InPt6Mn in P4/mmm, applied [110]–[001] shear of +3.6%
functional: PBEsol
density of states within about 0.2 eV of the Fermi level: 0.759 states/eV per atom
spin polarisation near the Fermi level: 15.07 %
largest spin moment on one atom: 3.617 μB
energy relative to the unstrained cell: 5.735 meV/atom
shear stress: 3.373 GPa